## lone Ru atom on a free-standing graphene sheet with a 555777-type double vacancy
HSE06+rVV10 on r2SCAN+rVV10 geometries results
remark: the same calculation in r2SCAN+rVV10 missed its lab check
binding energy at the most stable site, relative to the free atom (positive = bound): 2.94 eV
energy of the transition state for crossing the sheet, with the free atom as zero: 0.58 eV
energy at the most stable site relative to an adatom on the pristine sheet: -1.58 eV
energy change from an adatom on the pristine sheet to the transition state for crossing the sheet: 1.94 eV

## Al (Fm-3m), interstitial-substitutional O-P pair (P on the Al site), 108-atom host supercell, defects separated by 2.70 Å, no host atom adjacent to both, 3 aluminum atoms next to the oxygen
RPBE on rescaled r2SCAN geometries results
remark: not checked against measurements; takes r2SCAN's k-mesh correction, which is too large for this functional
binding energy Eb (positive values indicate an attractive interaction): -0.170 eV

## single W adatom on a defect-free, free-standing h-BN monolayer
rev-vdW-DF2 on r2SCAN+rVV10 geometries results
remark: the same calculation in r2SCAN+rVV10 missed its lab check
binding energy at the most stable site, relative to the free atom (positive = bound): 0.35 eV
energy of the transition state for crossing the sheet, with the free atom as zero: 3.18 eV

## one Cu atom on free-standing pristine monolayer 1H-WSe2, at 6% biaxial tension
HSE06+rVV10 on r2SCAN+rVV10 geometries results
remark: the same calculation in r2SCAN+rVV10 missed its lab check
binding energy at the most stable site, relative to the free atom (positive = bound): 1.63 eV
energy of the transition state for crossing the sheet, with the free atom as zero: -0.78 eV

## one Pb atom on free-standing graphene with a divacancy whose 4 rim atoms are each terminated by one H
HSE06+rVV10 on r2SCAN+rVV10 geometries results
remark: the same calculation in r2SCAN+rVV10 missed its lab check
binding energy at the most stable site, relative to the free atom (positive = bound): 1.08 eV
energy of the transition state for crossing the sheet, with the free atom as zero: 2.95 eV
energy at the most stable site relative to an adatom on the pristine sheet: -0.62 eV
energy change from an adatom on the pristine sheet to the transition state for crossing the sheet: 3.41 eV

## one K atom on free-standing monolayer 1H-MoS2 with one Mo vacancy
rev-vdW-DF2 on r2SCAN+rVV10 geometries results
remark: the same calculation in r2SCAN+rVV10 missed its lab check
binding energy at the most stable site, relative to the free atom (positive = bound): 3.20 eV
energy of the transition state for crossing the sheet, with the free atom as zero: -0.58 eV
energy at the most stable site relative to an adatom on the pristine sheet: -1.58 eV
energy change from an adatom on the pristine sheet to the transition state for crossing the sheet: 1.04 eV

## one Bi atom on a substrate-free 1T-TiS2 single layer with an isolated S vacancy in the upper atomic plane of S
r2SCAN+rVV10 results
remark: this method missed its lab check
binding energy at the most stable site, relative to the free atom (positive = bound): 2.15 eV
energy of the transition state for crossing the sheet, with the free atom as zero: 1.15 eV
adsorption energy at the most stable site relative to bulk Bi, negative if more stable than the bulk: 0.40 eV
saddle-point energy for Bi permeation through the sheet, relative to bulk Bi: 3.70 eV
energy at the most stable site relative to an adatom on the pristine sheet: -0.85 eV
energy change from an adatom on the pristine sheet to the transition state for crossing the sheet: 2.45 eV

## one Y atom on free-standing graphene with a divacancy whose 4 rim atoms each carry one H
RPBE on r2SCAN+rVV10 geometries results
remark: the same calculation in r2SCAN+rVV10 missed its lab check
binding energy at the most stable site, relative to the free atom (positive = bound): 2.06 eV
energy of the transition state for crossing the sheet, with the free atom as zero: -0.15 eV
energy at the most stable site relative to an adatom on the pristine sheet: -1.11 eV
energy change from an adatom on the pristine sheet to the transition state for crossing the sheet: 0.80 eV

## one aluminum atom on an unsupported 1T-ZrS2 monolayer with two sulfur vacancies, one on each side, at the closest possible distance
r2SCAN+rVV10 results
remark: this method missed its lab check; the empty opening is metastable
binding energy at the most stable site, relative to the free atom (positive = bound): 2.92 eV
energy of the transition state for crossing the sheet, with the free atom as zero: -2.07 eV
adsorption energy at the most stable site relative to bulk Al, negative if more stable than the bulk: 0.81 eV
saddle-point energy for Al permeation through the sheet, relative to bulk Al: 1.66 eV
energy at the most stable site relative to an adatom on the pristine sheet: -0.42 eV
energy change from an adatom on the pristine sheet to the transition state for crossing the sheet: 0.43 eV

## single Cu atom on free-standing graphene with a V_C monovacancy, 6% biaxial tensile strain
r2SCAN+rVV10 results
remark: this method missed its lab check
binding energy at the most stable site, relative to the free atom (positive = bound): 5.49 eV
energy of the transition state for crossing the sheet, with the free atom as zero: -5.27 eV
adsorption energy at the most stable site relative to bulk Cu, negative if more stable than the bulk: -1.35 eV
saddle-point energy for Cu permeation through the sheet, relative to bulk Cu: -1.14 eV
energy at the most stable site relative to an adatom on the pristine sheet: -4.60 eV
energy change from an adatom on the pristine sheet to the transition state for crossing the sheet: -4.39 eV

## one Pt atom on a free-standing trigonal-prismatic (1H) WSe2 monolayer with two adjacent Se top-bottom pairs missing
r2SCAN+rVV10 results
remark: this method missed its lab check
binding energy at the most stable site, relative to the free atom (positive = bound): 5.78 eV
energy of the transition state for crossing the sheet, with the free atom as zero: -5.12 eV
adsorption energy at the most stable site relative to bulk Pt, negative if more stable than the bulk: 0.33 eV
saddle-point energy for Pt permeation through the sheet, relative to bulk Pt: 0.99 eV
energy at the most stable site relative to an adatom on the pristine sheet: -3.09 eV
energy change from an adatom on the pristine sheet to the transition state for crossing the sheet: -2.43 eV

## Cu (Fm-3m), Mn_Cu-H_i pair, cell with 108 lattice sites, defect–defect distance 1.93 Å, 4 bridging host atoms, H 5-fold coordinated to Cu
RPBE on rescaled r2SCAN geometries results
remark: not checked against measurements
binding energy Eb (positive values indicate an attractive interaction): 0.044 eV